DFT results

| formula | space group | case | method | result |
|---|---|---|---|---|
| In2NSb | R3m | +1.5% shear strain between [0001] and [11-20] | PBEsol | DOS within ~0.2 eV of E_F 0.380 states/eV per atom; Fermi-surface average of v_F 4.985 10⁵ m/s; strain-induced change in total energy 0.122 meV atom⁻¹; τ 0.113 GPa |
| SrRu2Pb2 | I4/mmm | - | TM | DOS within ~0.2 eV of E_F 0.767 states/eV per atom |
| Ta6FeP2 | P-62m | - | TM | DOS within ~0.2 eV of E_F 0.701 states/eV per atom |
| Ta3WS6 | R3 | +2.4% uniaxial strain along [11-20] | r²SCAN+rVV10 | DOS within ~0.2 eV of E_F 0.486 states/eV per atom |